Calculated properties

MS2 gives LaSnN (P4/nmm) a density of states within about 0.2 eV of the Fermi level of 0.857 states/eV per atom. MACE-MPA-0 (machine-learned potential) gives Cs3Li3Bi2 (R-3m) a volume of 42.4 Å³/atom. HSE06 predicts that Cd2Mg3ZnS2Se4 (P1) has a calculated band gap of 2.81 eV. HISS predicts that CSi3 (P2/m) has a calculated band gap of 0.00 eV. HSE06 predicts that BaSr3Ni4Si4 (I4mm) (+2.25% biaxial strain in the (100) plane) has a density of states within about 0.4 eV of the Fermi level of 0.533 states/eV per atom and a mean in-plane stress, positive in tension of 1.174 GPa. MACE-MPA-0 (machine-learned potential) gives Cu3Au-type Ni3In (-1% uniaxial strain along [110]) a lowest optical phonon at the zone centre (negative if imaginary) of 118.5 cm⁻¹. HSE06 predicts that Ca3SiO (Imma) has a longest distance from Ca to its first shell of neighbours of 2.362 Å. HSE06 gives MoSi2-type Au2Al (+1% biaxial strain in the (001) plane) a volume of 16.6 Å³/atom. PBEsol gives Cu2PdZn3 (P4/mmm) a density of states within about 0.2 eV of the Fermi level of 0.298 states/eV per atom, a Drude plasma energy (mean over directions) of 8.015 eV, a Drude plasma energy (in the basal plane) of 8.259 eV, a Drude plasma energy (along c) of 7.504 eV, a resistivity times mean free path, ρλ (mean over directions) of 8.135 10⁻¹⁶ Ω m² and a resistivity times mean free path, ρλ (in the basal plane) of 7.509 10⁻¹⁶ Ω m². HSE06 predicts that MgHfZrAg (P4mm) has a density of states within about 0.2 eV of the Fermi level of 0.252 states/eV per atom and a mean Fermi velocity of 6.528 10⁵ m/s. PET-OMAD-S (machine-learned potential) gives In2AlP2As (P-3m1) a lowest optical phonon at the zone centre (negative if imaginary) of 80.07 cm⁻¹. rev-vdW-DF2 gives SiTeS4 (P2/m) (remark: without LO-TO splitting) a highest zone-center phonon of 421 cm-1. AM05 predicts that Z-phase TaCrN (P4/nmm) (+0.75% biaxial strain in the (001) plane) has a density of states within about 0.2 eV of the Fermi level of 0.369 states/eV per atom, an energy relative to the unstrained cell of 2.999 meV/atom and a mean in-plane stress, positive in tension of 5.756 GPa. PBEsol predicts that Zn4SeTe3 (I-42m) has a hole mass (harmonic mean over directions) of 0.189 m_e, a shear modulus (Hill average) of 25.14 GPa, a Young's modulus (Hill average) of 65.21 GPa, an elastic constant C11 of 75.11 GPa and an elastic constant C12 of 42.62 GPa. LAK gives TiCrNiAl (F-43m) (+1.2% uniaxial strain along [001]) a largest spin moment on one atom of 3.737 μB. MACE-MPA-0 (machine-learned potential) predicts that pyrochlore Lu2V2O7 (Fd-3m) (at 12 GPa) (remark: without LO-TO splitting) has a highest zone-center phonon of 708 cm-1. r²SCAN+D3(BJ) predicts that Sc2WN4 (Fddd) has a formation energy of -1.38 eV/atom. PET-OMat-S (machine-learned potential) gives Ga3AlAsP3 (Pmm2) a volume of 21.5 Å³/atom. PBEsol predicts that SbRhF6 (R-3) has an electron effective mass of 0.84 m_e. PET-OMat-S (machine-learned potential) predicts that BaRhNiGa2 (I-4m2) has a volume of 21.0 Å³/atom. BEEF-vdW predicts that NbCrCo (Imma) (at 12 GPa) has a density of states within about 0.2 eV of the Fermi level of 1.365 states/eV per atom. AM05 predicts that TaIrGe (F-43m) has a calculated smallest direct gap of 1.606 eV. PBEsol predicts that RuAgZn2 (P4/mmm) (on the lattice of RuCuZn2) (remark: without LO-TO splitting) has a highest zone-center phonon of 290 cm-1. PBEsol gives ZrTa3Nb4 (P4/mmm) an elastic constant C33 of 238.5 GPa, an elastic constant C44 of 35.21 GPa, a Poisson's ratio (Hill average) of 0.394, a longitudinal speed of sound in a polycrystal of 4.433 km/s, a transverse speed of sound in a polycrystal of 1.854 km/s and an elastic Debye temperature of 238.1 K.